{"formula": "α-Al2O3", "sg": "No. 167", "case": "C-for-O substitution, charge +1, spin 1/2, about C1 symmetry, nucleus: Al with 5 O at 1.81 to 2.06 Å, 2.41 Å from the atom with the most spin", "xc": "PBEsol on HSE06 geometries", "remark": "this charge is never the stable one; the isotropic part lacks core polarization", "²⁷Al Fermi contact coupling A_iso [MHz]": 18.4, "²⁷Al anisotropic hyperfine constant b (A∥ = a + 2b) [MHz]": 5.01}
{"formula": "wurtzite AlN", "sg": "P63mc", "case": "B on Al's site, charge +1, spin 1/2, about Cs symmetry, nucleus: Al with 4 N at 1.88 to 1.90 Å, 4.62 Å from the atom with the most spin, mean of 2 alike", "xc": "r2SCAN on HSE06 geometries", "remark": "the isotropic part lacks core polarization", "²⁷Al Fermi contact coupling A_iso [MHz]": 4.33, "²⁷Al anisotropic hyperfine constant b (A∥ = a + 2b) [MHz]": 1.23}